Computed values

When the reaction [C5H8N]* + Ru(EtCp)2 → EtCp* + [C5H8N]Ru(EtCp)* (Ru(EtCp)2 = bis(ethylcyclopentadienyl)ruthenium) at a full inhibitor layer of pentanenitrile (bound by BuCN → C5H8N* + ½ H2; 2.8 per nm²), less one molecule per cell, on clean TiN(100) surface (1.78 nm² cell, gas at 10 Pa) is calculated with transition-state theory on optB88-vdW//r2SCAN+rVV10 (remark: not checked against measurements; from a constrained structure, not a true saddle; its electronic state is in doubt; the constraint may raise the top; with estimated vibrations), the log10 of the rate constant of the reaction from the adsorbed state in s⁻¹ (250 °C) is -14.5.
We ran rev-vdW-DF2//r2SCAN+rVV10 on the reaction [C4H9S]* + Hf(NMe2)4 → NMe2* + [C4H9S]Hf(NMe2)3 (Hf(NMe2)4 = tetrakis(dimethylamido)hafnium) at a full inhibitor layer of butanethiol (bound by BuSH → C4H9S* + H*; 0.8 per nm²) on bare amorphous HfO2 (1.19 nm² cell) (remark: not checked against measurements; one patch of a glass that a learned potential made) and found that its reaction energy (from the separated reactants to the separated products) is 0.18 eV.
When the reaction Mo(CO)6 → Mo(CO)5* + CO* at a full inhibitor layer of diethyl sulfide (bound by Et2S → C2H5S* + C2H5*; 2.6 per nm²) on bare Mo(110) (1.54 nm² cell) is calculated with r2SCAN+rVV10 (remark: not checked against measurements; other bonds change too; the inhibitors move aside, over an unknown barrier; the top may be a constrained point on the way into the layer), the transition-state energy (relative to the separated reactants) is 0.74 eV and the shift of the transition-state energy by the inhibitor (inhibited less uninhibited surface, each at its best site) is 6.05 eV.
When the reaction C4H9S* → C4H9* + S* at a full inhibitor layer of butanethiol (bound by BuSH → C4H9S* + H*; 4.4 per nm²) on bare NiSi(010), in the setting Pnma, whose b is the shortest axis (1.13 nm² cell) is calculated with rev-vdW-DF2//r2SCAN+rVV10 (remark: r2SCAN+rVV10 missed its lab check on layers' densities and losses; the products may lie far above their lowest places; the slab has a lower form), the reaction energy (to the adsorbed products) is 0.08 eV.
We ran optB88-vdW//r2SCAN+rVV10 on the reaction Ru(tmm)(CO)3 → Ru(tmm)(CO)2* + CO* (Ru(tmm)(CO)3 = tricarbonyl(trimethylenemethane)ruthenium) at a full inhibitor layer of butylphosphonic acid (bound by BuPO3H2 → PC4H10O3* + ½ H2; 4.8 per nm²) on clean Pt(111) (1.67 nm² cell) (remark: not checked against measurements; from a constrained structure, not a true saddle; the inhibitors move aside, over an unknown barrier) and found that its transition-state energy (relative to the separated reactants) is 3.02 eV, its activation barrier (from the adsorbed state) is 3.49 eV and its shift of the transition-state energy by the inhibitor (inhibited less uninhibited surface, each at its best site) is 6.05 eV.
We ran transition-state theory on r2SCAN+rVV10 on the reaction Ru(tmm)(CO)3 → Ru(tmm)(CO)2* + CO* (Ru(tmm)(CO)3 = tricarbonyl(trimethylenemethane)ruthenium) at a full inhibitor layer of butanoic acid (bound by nPrCOOH → C4H7O2* + ½ H2; 6.1 per nm²) on clean Cu(111) (1.48 nm² cell, gas at 10 Pa) (remark: not checked against measurements; a higher saddle may lie on the way; a product has no bond to the surface, and might desorb; a surface atom is drawn up, over an unknown barrier; an unconfirmed saddle; the inhibitors move aside, over an unknown barrier; the product can fall back, so it assumes a further step that takes 1 s; with estimated vibrations) and found that its log10 of the net rate per site in s⁻¹, ignoring competing reactions (150 °C) is -43.4, its log10 of the net rate per site in s⁻¹, ignoring competing reactions (250 °C) is -37.7 and its log10 of the net rate per site in s⁻¹, ignoring competing reactions (350 °C) is -33.7.
We ran transition-state theory on r2SCAN+rVV10 on the reaction Y(MeCp)3 → C18H20Y* + H* (by C-H scission; Y(MeCp)3 = tris(methylcyclopentadienyl)yttrium) on clean W(110) (1.13 nm² cell, gas at 10 Pa) (remark: this method missed its lab check on sticking probabilities; crowded by its periodic images; the adsorbed molecule has a nearly broken bond) and found that its Arrhenius activation energy of the reaction from the adsorbed state (250 °C) is 0.04 eV, its log10 of the prefactor of the reaction from the adsorbed state in s⁻¹ (250 °C) is 13.4 and its log10 of the rate constant of the reaction from the adsorbed state in s⁻¹ (250 °C) is 12.9.
We ran rev-vdW-DF2//r2SCAN+rVV10 on the reaction RuO4 → RuO3* + O* at a full inhibitor layer of (dimethylamino)dimethyl(octyl)silane (bound by SiMe2(nOct)(NMe2) → SiC12H28N* + ½ H2; 1.9 per nm²) on clean Ru(0001) (1.57 nm² cell) (remark: not checked against measurements; its electronic state is in doubt) and found that its reaction energy (from the separated reactants to the adsorbed products) is -4.70 eV.
We ran ωB97M-V//r2SCAN+rVV10 on the reaction O-H* + Ru(tmm)(CO)3 → O-Ru(CO)3(tmm·H)* (Ru(tmm)(CO)3 = tricarbonyl(trimethylenemethane)ruthenium) at a full inhibitor layer of benzoic acid (bound by PhCOOH + OH* → C7H5O2* + H2O; 3.4 per nm²) on amorphous SiO₂ with 4.1 OH/nm² (1.45 nm² cell) (remark: not checked against measurements; from a constrained structure, not a true saddle; one patch of a glass that a learned potential made; other bonds change too; the slab has a lower form) and found that its transition-state energy (relative to the separated reactants) is 2.36 eV, its activation barrier (from the adsorbed state) is 3.07 eV and its shift of the transition-state energy by the inhibitor (inhibited less uninhibited surface, each at its best site) is 2.23 eV.
We ran r2SCAN+rVV10 on the reaction SiHCl3 → SiHCl2* + Cl* (with one of the surface's OH pulled off it and onto the Si, so that the unit has no bond to the surface) on amorphous Al2O3 with 7.2 OH per nm² (1.11 nm² cell) (remark: one patch of a glass that a learned potential made; other bonds change too; the slab has a lower form) and found that its Si-O distance at the transition state (a bond that the reaction forms) is 1.68 Å, its Cl-Al distance at the transition state (a bond that the reaction forms) is 3.04 Å, its Si-Cl distance at the transition state (a bond that the reaction breaks) is 2.71 Å and its lower bound on the transition state's imaginary frequency is 78 cm-1.
We ran rev-vdW-DF2//r2SCAN+rVV10 on the reaction O-[C4H12NSi]* + Ru(EtCp)2 → O-Ru(EtCp)* + [C4H12NSi]EtCp (Ru(EtCp)2 = bis(ethylcyclopentadienyl)ruthenium) at a full inhibitor layer of bis(dimethylamino)dimethylsilane (bound by SiMe2(NMe2)2 + H* → SiC4H12N* + C2H7N; 2.0 per nm²) on amorphous MoO₃ with 4.1 OH/nm² (model of the native oxide on Mo) (1.46 nm² cell) (remark: not checked against measurements; a structure isn't fully relaxed; from a constrained structure, not a true saddle; one patch of a glass that a learned potential made) and found that its transition-state energy (relative to the separated reactants) is 2.43 eV and its activation barrier (from the adsorbed state) is 3.12 eV.
When the reaction Ru(PhEt)(Et-chd·H)* + H2 → Ru(Et-chd·H)(H2)* + PhEt (with further changes of bonds) on β-Si3N4(0001) with 6.0 OH and 6.0 NH per nm², carrying the product of O-H* + Ru(PhEt)(Et-chd) → O-Ru(PhEt)(Et-chd·H)* (1.50 nm² cell) is calculated with rev-vdW-DF2//r2SCAN+rVV10 (remark: not checked against measurements; other bonds change too; the slab has a lower form), the reaction energy (from the separated reactants to the separated products) is -0.13 eV.
When the reaction MoCl5 → MoCl4* + Cl* at a full inhibitor layer of 3-hexyne (bound by hexyne + H* → C6H11*; 2.8 per nm²), less one molecule per cell, on wurtzite CoO(0001) with 5.7 bridging OH per nm² (a model of cobalt's native oxide) (1.40 nm² cell, gas at 10 Pa) is calculated with transition-state theory on rev-vdW-DF2//r2SCAN+rVV10 (remark: not checked against measurements; a surface atom is drawn up, over an unknown barrier; the product can fall back, so it assumes a further step that takes 1 s; this method nearly closes the oxide's gap; with estimated vibrations), the log10 of the net rate per site in s⁻¹, ignoring competing reactions (250 °C) is 3.8, the log10 of the net rate per site in s⁻¹, ignoring competing reactions (400 °C) is 3.2 and the log10 of the net rate per site in s⁻¹, ignoring competing reactions (550 °C) is 2.7.
We ran transition-state theory on rev-vdW-DF2//r2SCAN+rVV10 (no better than guessing on published processes) on the initial uptake of Co(CO)3(NO) with no inhibitor on clean ruthenium (0001) versus OH-terminated amorphous SiO₂ (4.1 OH/nm²) (precursor at 10 Pa) (remark: this method missed its lab check on sticking probabilities; first steps on ideal surfaces, not a film's selectivity; one patch of a glass that a learned potential made; the slab has a lower form; this approach missed its lab check on selectivity; uptake on Ru(0001) may be too high) and found that its log10 of the uptake rate on Ru(0001) over that on SiO2 (150 °C) is 15.1, its log10 of the uptake rate on Ru(0001) over that on SiO2 (250 °C) is 12.9 and its log10 of the uptake rate on Ru(0001) over that on SiO2 (350 °C) is 11.3.
When the reaction HfCl4 → HfCl3* + Cl* at a full inhibitor layer of butanethiol (bound by BuSH + OH* → C4H9S* + H2O; 5.5 per nm²) on (0001) facet of wurtzite-type ZnO bearing 5.6 bridging hydroxyl (OH) groups per square nanometer (1.44 nm² cell) is calculated with r2SCAN+rVV10 (remark: an unconfirmed saddle; other bonds change too; the polar slab has an unscreened field), the Bader charge of the reacting O atom at the transition state is -1.29 e, the Bader charge of the reacting Zn atom at the transition state is 1.25 e, the Bader charge of the reacting Hf atom at the transition state is 2.40 e and the Bader charge of the reacting Cl atom at the transition state is -0.67 e.
When the initial uptake of methoxo(methyl)bis(methylcyclopentadienyl)hafnium with no inhibitor on Si(100)-(2×1), with one NH2 and one H on each dimer, and every NH2 on the same side of the row versus amorphous SiO2 with 4.1 OH per nm² (precursor at 10 Pa) is calculated with transition-state theory on ωB97M-V//r2SCAN+rVV10 (no better than guessing on published processes) (remark: r2SCAN+rVV10 missed its lab check on sticking probabilities; first steps on ideal surfaces, not a film's selectivity; one patch of a glass that a learned potential made; the reference surface relaxed to a lower form; the slab has a lower form; this approach missed its lab check on selectivity), the log10 of the uptake rate on nitrided Si over that on SiO2 (150 °C) is -11.0, the log10 of the uptake rate on nitrided Si over that on SiO2 (250 °C) is -9.3 and the log10 of the uptake rate on nitrided Si over that on SiO2 (350 °C) is -7.7.
We ran rev-vdW-DF2//r2SCAN+rVV10 on tetrakis(dimethylamido)hafnium adsorbed on a full inhibitor layer of butanethiol (bound by BuSH → C4H9S* + H*; 2.5 per nm²), less one molecule per cell, on bare TiC(100) (1.21 nm² cell) (remark: not checked against measurements; crowded by its periodic images) and found that its molecular adsorption energy (negative if bound) is -1.71 eV.
We ran transition-state theory on HSE06-D3(BJ)//r2SCAN+rVV10 on TiCl4 adsorbed on a full inhibitor layer of acetylacetone (enol) (bound by Hacac + OH* → C5H7O2* + H2O; 2.0 per nm²), less one molecule per cell, on amorphous TiO₂ with 4.1 OH/nm² (1.46 nm² cell) (remark: not checked against measurements; a better pose may have been missed; one patch of a glass that a learned potential made; with estimated vibrations) and found that its Arrhenius activation energy of molecular desorption (250 °C) is 1.23 eV, its log10 of the rate constant of molecular desorption in s⁻¹ (150 °C) is 2.6, its log10 of the rate constant of molecular desorption in s⁻¹ (250 °C) is 5.4 and its log10 of the rate constant of molecular desorption in s⁻¹ (350 °C) is 7.3.
We ran r2SCAN+rVV10 on the reaction [C6H5N]H* + Hf(NMe2)4 → [C6H5N]Hf(NMe2)3* + HNMe2 (Hf(NMe2)4 = tetrakis(dimethylamido)hafnium) at a full inhibitor layer of aniline (bound by aniline → C6H6N* + ½ H2; 3.0 per nm²) on clean Rh(111) (0.99 nm² cell) (remark: not checked against measurements; r2SCAN+rVV10's magnetism here may be an artefact) and found that its transition-state energy (relative to the separated reactants) is -0.25 eV, its activation barrier (from the adsorbed state) is 0.86 eV, its reaction energy (from the separated reactants to the adsorbed products) is -1.01 eV and its reaction energy (from the separated reactants to the separated products) is -0.29 eV.
We ran transition-state theory on optB88-vdW//r2SCAN+rVV10 on the reaction O-H* + Hf(NEtMe)4 → O-Hf(NEtMe)3* + HNEtMe (Hf(NEtMe)4 = tetrakis(ethylmethylamido)hafnium) on Si(100)-2×1 fully covered by H–Si–Si–OH dimers with the same orientation along the row (1.18 nm² cell, gas at 10 Pa) (remark: r2SCAN+rVV10 missed its lab check on sticking probabilities; an upper limit; no saddle was found) and found that its log10 of the reaction probability per collision (250 °C) is 0.0.
When H2O adsorbed on a full inhibitor layer of trimethoxy(propyl)silane (bound by Si(nPr)(OMe)3 + H* → SiC5H13O2* + CH4O; 2.0 per nm²) on W native oxide, modeled as a-WO₃ with 4.1 OH/nm² (1.46 nm² cell, gas at 10 Pa) is calculated with transition-state theory on rev-vdW-DF2//r2SCAN+rVV10 (remark: r2SCAN+rVV10 missed its lab check on layers' densities and losses; one patch of a glass that a learned potential made), the log10 of the equilibrium fractional coverage by the intact molecule, ignoring reactions (250 °C) is -8.4.
When H2 adsorbed on hydroxylated monoclinic ZrO2(-111), with 4.5 bridging OH per nm², carrying the product of O-H* + RuCpEt(CO)2 → O-RuEt(CO)2* + CpH (1.33 nm² cell, gas at 10 Pa) is calculated with transition-state theory on optB88-vdW//r2SCAN+rVV10 (remark: not checked against measurements; the reference surface relaxed to a lower form), the log10 of the equilibrium fractional coverage by the intact molecule, ignoring reactions (250 °C) is -7.2.